Calculated properties

- Co₅MnS₈ (F-43m, #216): r2SCAN average QTAIM atomic volume of Co 9.9 Å3, average QTAIM atomic volume of Mn 13.0 Å3, average QTAIM atomic volume of S 19.4 Å3
- KPuGeSe₄ (P2₁, #4): r²SCAN+rVV10 first-neighbor distance r(Ge–Se) 2.33 Å, first-neighbor distance r(Pu–Se) 2.96 Å, first-neighbor distance r(K–Se) 3.32 Å
- KLiPtBr₆ (P312, #149): r²SCAN+rVV10 principal component of the electric field gradient at the potassium site -1.23 ×10²¹ V/m², EFG asymmetry (K) 0.00, modulus of the potassium nuclear quadrupole coupling e²Qq/h 1.79 MHz, highest ν_NQR(K) 0.893 MHz, principal component of the electric field gradient at the lithium site 0.025 ×10²¹ V/m², EFG asymmetry (Li) 0.00
- Nb₆PtAg (Pm-3, #200): r2SCAN plasma energy ħω_p 3.33 eV, r.m.s. Fermi speed 2.49 ×10⁵ m/s, ρ·λ 12.2 ×10⁻¹⁶ Ω m²
- Ir₉In₅B₄ (P-62m, #189): r2SCAN average interband ε₂ between 800 and 2500 nm 30
- Ba₅AuP₂O (Cmc2₁, #36): r²SCAN+rVV10 first-neighbor distance r(Ba–O) 2.53 Å, first-neighbor distance r(Au–P) 3.09 Å, first-neighbor distance r(Ba–P) 3.15 Å
- La₃Al (Pmmn, #59): r2SCAN average QTAIM charge of La 0.51 e, average QTAIM charge of Al -1.52 e
- TiV2Au (P42/mmc): r2SCAN DOS(EF) (with SOC) 0.93 per eV per atom
- CaLaCrWO6 (Pc): r²SCAN+U B/G 2.64, longitudinal speed of sound 6.32 km s⁻¹, shear wave velocity 3.17 km s⁻¹, average sound velocity 3.56 km s⁻¹, θD 462 K, minimum lattice thermal conductivity 1.3 W/(m K)
- RbKCuF₆ (P312, #149): r2SCAN number of electrons in occupied 4p states per Rb atom 6.0, occupied Rb 4p band center relative to the valence band maximum -7.45 eV, number of electrons in occupied 3p states per K atom 6.0, occupied K 3p band center relative to the valence band maximum -9.88 eV, number of electrons in occupied 3d states per Cu atom 8.5, occupied Cu 3d band center relative to the valence band maximum -4.26 eV
- BaCaGa₄ (Immm, #71): r2SCAN unscreened Drude plasma frequency ħω_p 3.37 eV, lowest of the three principal unscreened plasma energies 2.28 eV, lowest plasmon excitation energy 11.17 eV, plasmonic figure of merit −ε′/ε″ at 633 nm 0.21, αs (opaque sample) 53 %, VLT (10 nm film) 47 %
- La₂Cu₃Ga₄Sn (P-4m2, #115): r2SCAN number of electrons in occupied 5d states per La atom 2.3, occupied La 5d band center relative to the Fermi level -2.35 eV, number of electrons in occupied 4f states per La atom 0.2, occupied La 4f band center relative to the Fermi level -1.73 eV, number of electrons in occupied 3d states per Cu atom 9.7, occupied Cu 3d band center relative to the Fermi level -3.28 eV
- TaRuRhPt (Pmmm, #47): r2SCAN reflectivity for light of wavelength 450 nm 62 %, reflectivity for light of wavelength 550 nm 63 %, reflectivity for light of wavelength 633 nm 61 %, reflectivity for light of wavelength 650 nm 60 %
- AgCo2Te4 (Fd-3m): r2SCAN electronic DOS at the Fermi energy 0.35 per eV per atom
- Bi2CuTaO6 (P21/c): r2SCAN number of electrons in occupied 5d states per Ta atom 2.4, occupied Ta 5d band center relative to the valence band maximum -5.48 eV, number of electrons in occupied 2p states per O atom 5.0, occupied O 2p band center relative to the valence band maximum -4.29 eV
- YSeF (P21/m): r2SCAN effective electron mass in the b direction 0.42 m_0, electron effective mass me* along the a direction 2.4 m_0, electron effective mass perpendicular to the ab plane 16 m_0